Formula, Space group, Case, Method, Result
Ba3Fe2AlO9, "P-3m1, #164", "Ca(Ba) (site 2 of 2), 1 out of 9", PBEsol+DMFT, largest long-lived d-shell local moment in the paramagnetic state 4.485 μB; maximum equal-time d-shell moment 4.538 μB
CrAlF6, "R-3, #148", "(11-20) surface plane, d_slab = 7.4 Å", PBEsol+DMFT, largest long-lived d-shell local moment in the paramagnetic state 2.942 μB; maximum equal-time d-shell moment 3.017 μB
MnV5B8, C2, -, PBEsol+DMFT, largest long-lived d-shell local moment in the paramagnetic state 0.975 μB; maximum equal-time d-shell moment 2.141 μB; quasiparticle mass enhancement 1/Z 1.533
TiV3O6, "R3m, #160", -, PBEsol+DMFT, largest long-lived d-shell local moment in the paramagnetic state 0.538 μB; maximum equal-time d-shell moment 1.672 μB
VFe4Al3, P4/mmm, "In substituting for Al (site 2 of 2), 1 in 12", PBEsol+DMFT, largest long-lived d-shell local moment in the paramagnetic state 0.693 μB; maximum equal-time d-shell moment 1.797 μB
YFeGe, "I4/mmm, #139", "(100) surface plane, d_slab = 4.0 Å", PBEsol+DMFT, largest long-lived d-shell local moment in the paramagnetic state 1.677 μB; maximum equal-time d-shell moment 2.290 μB; quasiparticle mass enhancement 1/Z 2.147
chalcopyrite copper gallium diselenide, "I-42d, #122", "Mo(Ga), with 12.5% molybdenum", PBEsol+DMFT, largest long-lived d-shell local moment in the paramagnetic state 1.059 μB; maximum equal-time d-shell moment 1.820 μB
Ir2RhCo4Ni, "P4/mmm, #123", "V(Ir)[0] (next to 8 Co and 4 Ni), supercell of 32 atoms", PBEsol+DMFT, largest long-lived d-shell local moment in the paramagnetic state 1.009 μB; maximum equal-time d-shell moment 1.727 μB